When the noncentrosymmetric orthorhombic Pca2₁ polymorph of HfO2 (at zero stress) is calculated with r2SCAN+rVV10, the effective coordination number around Hf is 6.8, the average bond length lav of Hf is 2.132 Å, the effective coordination number around O is 3.4 and the average bond length lav of O is 2.131 Å.
We ran transition-state theory on ωB97M-V//r2SCAN+rVV10 on the reaction O-H* + Si(nPr)Cl3 → O-Si(nPr)Cl2* + HCl (first ligand exchange) on SiO2(101) surface (α-cristobalite) bearing 4.9 OH/nm² as single silanols (1.63 nm² surface cell) (remark: r2SCAN+rVV10 missed its lab check on barriers; a higher saddle may lie on the way) and found that its base-10 logarithm of the per-site rate (s⁻¹, per free site) of barrier crossing from the gas at 1 Torr and 100 °C is -4.6, its base-10 logarithm of the per-site rate (s⁻¹, per free site) of barrier crossing from the gas at 1 Torr and 200 °C is -3.9, its base-10 logarithm of the per-site rate (s⁻¹, per free site) of barrier crossing from the gas at 1 Torr and 300 °C is -3.4, its base-10 logarithm of the per-site rate (s⁻¹, per free site) of barrier crossing from the gas at 1 Torr and 400 °C is -3.1, its log10[k(100 °C)/s⁻¹], starting from the adsorbed state is 0.0 and its log10[k(200 °C)/s⁻¹], starting from the adsorbed state is 2.4.
We ran LAK on r2SCAN geometries on an O atom (bonded to 3 In and 1 Zn; 2.83 Å from the defect) at an O vacancy holding one H (charge +1; as H on metal; the missing O was bonded to 2 In and 2 Zn; nearest metals Zn at 2.0 Å, Zn at 2.0 Å, In at 2.1 Å, Zn at 3.2 Å and Ga at 3.3 Å) in a-InGaZnO4 model prepared by cooling at 270 K/ps (remark: such values missed their lab check; a learned potential made the glass; includes a lasting rearrangement of the glass) and found that its oxygen-17 quadrupolar coupling C_Q is 2.25 MHz.
We ran rev-vdW-DF2 on the SiH3 adsorbate on the Si termination of CoSi2(111) with an existing CH2CHCH2 adlayer (6.3 CH2CHCH2 nm⁻²) (surface cell area 1.12 nm²) (remark: this method missed its lab check on clean surfaces; the surface itself rearranges; the layer rearranges into a higher form than its reference, and a lower one may exist; the search may have missed a lower arrangement of the layer) and found that its formation energy w.r.t. SiH4(g) + H2(g) is 0.34 eV and its coverage-induced change in adsorption energy from the clean surface (positive if weaker) is 1.22 eV.
When F-adsorbed PdSi(010) surface in the MnP structure, 1 F atom per cell (slab supercell with a 137 Å² surface area per side) is calculated with PBEsol + Boltzmann transport (remark: the same calculation in r2SCAN missed its lab check on pure metals), the degree of diffuse electron scattering, 1 - p (0 when purely specular) is 0.609, the (ρ_film − ρ0)·t/2 for a thick film with two identical surfaces, averaged over current directions is 14.25 μΩ cm nm, the surface-scattering contribution to the resistivity–thickness product per surface, thick-film limit, current along [100] is 11.26 μΩ cm nm, the surface-scattering contribution to the resistivity–thickness product per surface, thick-film limit, current along [001] is 17.22 μΩ cm nm, the diffuse scattering cross section per defect is 23.5 Å² and the added resistivity × thickness versus the clean surface, scaled to one defect per nm² is 5.50 μΩ cm nm.
We ran CCSD(T)//ωB97X-D3(BJ) on the gas-phase ion-pair formation e⁻ + Et2O → CH3CHOCH2CH3⁺ + H⁻ + e⁻ (parent molecule: diethyl ether) (remark: not checked against measurements) and found that its reaction threshold energy from thermochemistry at 0 K is 9.43 eV.
We ran r2SCAN+rVV10 + transition-state theory with a kT/h prefactor on regular Zn-O bond near the a-HfO2/a-InGaZn4O7 interface (0.2 Å into the amorphous HfO2 from interface 1, total charge 0, reaction: among the atoms of Zn-O + H2O, a step that breaks O-Hf and O-H and forms Ga-O, Zn-O, Zn-O, O-Hf and O-H) (remark: one path at one site in one model; a more direct path may be much lower; not checked against measurements) and found that its log10(kf/s⁻¹) with zero-point energy correction at 125 °C is 4.9 and its log10(kf/s⁻¹) with zero-point energy correction at 400 °C is 8.4.
We ran r2SCAN+rVV10//rev-vdW-DF2 on the reaction CCHCHCHCCHCHC* → CCHCHCHC* + CHCHC* on Rh(111) precovered with 3.0 I per nm² (1.01 nm² cell) (remark: the same calculation in rev-vdW-DF2 missed its lab check on clean surfaces' barriers; the slab's lower magnetic state isn't used) and found that its activation barrier relative to the adsorbed reactant is 1.26 eV, its reverse reaction barrier with respect to separately adsorbed products is 1.60 eV and its change in apparent activation energy relative to the clean surface, both measured from the gas phase is 0.77 eV.
When titanium-doped ZrO2 in the polar Pca2_1 phase, Ti on 6.25% of cation sites ((001) film, εxx = εyy = -2%, single SQS cell (Zr30Ti2O64)) is calculated with r2SCAN+rVV10 (remark: not checked against measurements), the unit-cell dimension a is 5.159 Å, the unit-cell dimension along the b axis is 4.940 Å and the cell parameter c is 5.132 Å.
When the reaction B-N + NH3 → B-NH2 + H-N of one molecule with one B-N bond in a-BN (sp²) (at one 1.51 Å bond picked for a low transition state and for a low product, with the attacked B bonded to 3 N, and the leaving N to 3 B at angles of 105° and 135° to the bond, at the transition state) is calculated with r2SCAN+rVV10 (remark: the glass is a bond-switching model; the highest of 2 saddles), the imaginary frequency (rest of the glass fixed) is 818 1/cm, the separation between the B under attack and the departing N is 2.83 Å, the internuclear distance r between the attacked boron and the nitrogen of the attacking molecule is 1.47 Å, the N–H distance (N from the molecule, H the transferred atom) is 1.21 Å and the distance between the leaving N and the transferred H is 1.48 Å.
When the aqueous cleavage of the Si-N bond of Si(NH2)F2-N(SiH3)2 (a cluster model of silicon nitride) by F⁻ (3 further explicit waters, etchant at 1 mol/L, associative path) is calculated with PBE0-D3(BJ)/SMD//B3LYP-D4 (remark: this method missed its lab check; probably overstates the barrier, as another protonated group would leave first; ωB97M-V's Si-N barriers are far below those from measured etch rates), the ΔG‡ at 25 °C (maximum rise in G from the reactants or any prior minimum) is 64.9 kJ mol⁻¹ and the log10 k (Eyring, per bond, k in s⁻¹, 25 °C, 1 M etchant) is 1.4.
When BCl3 + AlI3 → BCl2I + AlClI2 (gas-phase ligand exchange) is calculated with PBE0-D3(BJ)//ωB97X-D3(BJ) (remark: not checked against measurements), the H(TS) − ΣH(isolated starting reactants) at 298 K for step 1 of 2 on the singlet path is -20.5 kJ mol⁻¹.
When an In atom (bonded to 6 O at 2.10 to 2.57 Å) in amorphous In-Ga-Zn oxide (In:Ga:Zn = 2:2:1) (defect-free, quenched sample 8) is calculated with r2SCAN with semicore states (remark: such values missed their lab check, which had only other elements; a learned potential made the glass), the quadrupole coupling constant C_Q of ¹¹⁵In is -194 MHz.
We ran rev-vdW-DF2 on pseudomorphic Cu on TiN(111), with a full layer of O in the places of the next N (remark: the same calculation in r2SCAN+rVV10 missed its lab check on wetting; an idealized termination) and found that its differential formation energy per atom of monolayer 1, unstrained bulk metal reference (wetting if negative) is 1.24 eV, its differential formation energy per atom of monolayer 2 (reference: unstrained bulk metal) is 0.01 eV, its differential formation energy per atom of monolayer 3 (reference: unstrained bulk metal) is 0.29 eV, its γ(1 ML/substrate) − γ(bare substrate), with μ_metal = E_bulk is 2.58 J/m2 and its monolayer binding energy per adatom, relative to atoms in vacuum, for the first ML (> 0 if bound) is 2.36 eV.
When the recoil ejection of O from the surface of rearranged form of bare β-Ga2O3(010) (outermost surface O, 2-fold coordinated to Ga, one run after a 8.276 eV kick straight out along the normal, lateral cell area 1.37 nm², 0 K) is calculated with r2SCAN molecular dynamics, the peak retarding force on the recoiling oxygen atom is 4.72 eV/Å, the outward z-displacement of O at max. force is 0.98 Å, the θ_exit (from the surface normal, as the O comes clear) is 58 deg, the parallel kinetic energy E∥ of O on clearing the surface is 0.88 eV, the slab kinetic energy as the O atom clears the surface is 0.43 eV and the largest slab-atom displacement at the moment the ejected O comes clear is 0.48 Å.
When polar orthorhombic (Pca21) ZrO2 with Bi on 6.25% of the cation sites and compensating vacancies on 1.56% of the O sites (stress-free, one quasi-random Zr30Bi2O63 cell) is calculated with r2SCAN+rVV10, the volume per cation site is 34.42 Å³ and the mean displacement of the anions along the polar axis from the cubic fluorite positions is 0.275 Å.
When W substituting for Ru in amorphous Ru70Ta30 (mean across local environments, one per site) is calculated with PBEsol on r2SCAN geometries (remark: not checked against measurements; a learned potential made the glass), the energy of substitution with W and Ru chemical potentials taken from the bulk elements is 0.40 eV.
We ran detailed balance with unit sticking on optB88-vdW//rev-vdW-DF2 on Al(acac)(CH3)2 adsorbed on Ru(10-15) (acac: acetylacetonate) (remark: the same calculation in rev-vdW-DF2 missed its lab check on binding energies; some starts fell apart, so it may be short-lived) and found that its log10 of the thermal desorption rate constant k_des in s⁻¹ at 200 °C is -8.6, its log10 of the thermal desorption rate constant k_des in s⁻¹ at 300 °C is -3.6 and its log10 of the thermal desorption rate constant k_des in s⁻¹ at 400 °C is 0.0.
When a Si dangling bond bonded to two C atoms and one N atom near the interface between nitrided SiO2 and 4H-SiC(11-20) (0.6 Å into the 4H-SiC from interface 2, total charge +1, reaction: Si-H + H in a bond of the channel → bare Si + H2) is calculated with HSE06 (remark: one path at one site in one model; the bonds that change differ from those named; this method missed its lab check), the ΔE‡ (forward) is 0.95 eV, the barrier height for the reverse reaction is 1.05 eV and the reaction energy, ΔE is -0.10 eV.
We ran harmonic transition-state theory on optB88-vdW//rev-vdW-DF2 on CH3NH2* → CH3NH* + H* on Ru/Si-terminated RuSi(110) with the CsCl structure (remark: the same calculation in rev-vdW-DF2 missed its lab check on barriers) and found that its log10 of the rate constant of the forward reaction in s⁻¹ at 200 °C is 2.1, its log10 of the rate constant of the forward reaction in s⁻¹ at 300 °C is 4.0, its log10 of the rate constant of the forward reaction in s⁻¹ at 400 °C is 5.4, its log10 of the reverse rate constant in s⁻¹ at 300 °C, per site at unit coverages is 6.6 and its common logarithm of the reaction probability per molecule striking the surface from the gas at 300 °C is -3.3.
We ran harmonic transition-state theory on optB88-vdW//rev-vdW-DF2 on the reaction WO(OH)Cl2* → WO2Cl2* + H* on W(110) (remark: the same calculation in rev-vdW-DF2 missed its lab check on barriers) and found that its log10 of the rate constant of the forward reaction in s⁻¹ at 200 °C is 7.1, its log10 of the rate constant of the forward reaction in s⁻¹ at 300 °C is 8.1 and its log10 of the rate constant of the forward reaction in s⁻¹ at 400 °C is 8.7.
When the band of the Si-N stretch of NH2 bonded to Si (mixed with the motion of the slab's own bonds; one mode per cell) at the reacting site before the step N-H* + SiH2I2 → N-SiH2I* + HI on β-Si3N4(0001) with NH2 and NH coverages of 6.0 and 6.0 nm⁻² (cell area 1.5 nm²) is calculated with rev-vdW-DF2 (remark: such values missed their lab check in r2SCAN+rVV10), the harmonic frequency ω is 815 1/cm.
When a two-atom system of uncharged Nb and Lu in free space (lowest potential curve found, separated-atom asymptote set to zero) is calculated with scalar-relativistic ωB97M-V (remark: not checked against measurements), the potential energy of interaction with the atoms 0.8 Å apart is 579.1 eV, the potential energy of interaction with the atoms 0.9 Å apart is 348.5 eV, the potential energy of interaction with the atoms 1 Å apart is 211.3 eV, the potential energy of interaction with the atoms 1.1 Å apart is 130.2 eV, the potential energy of interaction with the atoms 1.2 Å apart is 81.52 eV and the potential energy of interaction with the atoms 1.3 Å apart is 51.41 eV.
We ran ωB97M-V//ωB97X-D3(BJ) on the dissociative attachment process e + TaOBr → Br⁻ + TaO in the gas phase (remark: not checked against measurements; a ground state's spin is unsure) and found that its reaction threshold energy from thermochemistry at 0 K is 0.30 eV.